Computed values

P21/c monoclinic phase of ZrO2 with Ga dopants on 12.5% of cation sites and Nb co-dopants on 12.5%, stress-free, one quasi-random Zr24Ga4Nb4O64 cell by r²SCAN+rVV10 (remark: not checked against measurements) => Hill bulk modulus 201 GPa, Hill shear modulus 77 GPa
polar orthorhombic (Pca21) HfO2 with Er on 6.25% of the cation sites and compensating vacancies on 1.56% of the O sites, (111) film at +2% biaxial strain, one quasi-random Hf30Er2O63 cell, single domain, axis 1 the long one and 3 along the polarization as counted from fluorite by r²SCAN+rVV10 (remark: not checked against measurements) => elastic constant C11 309 GPa, elastic constant C22 379 GPa, elastic constant C33 379 GPa, elastic constant C23 114 GPa, elastic constant C13 82 GPa, elastic constant C12 111 GPa